DFT results

Task: estimate the PET-OMat-S (machine-learned potential) result for Pd₄Au₃Al [I4/mmm, no. 139].
Answer: heat of formation -0.37 eV/atom

Q: What does DFT-HSE06 give for Nb₂IrPt₅ [I4/mmm, no. 139] (-1% [100] uniaxial strain)?
A: The lowest ω_opt(Γ) (< 0 if imaginary) is 59.95 1/cm.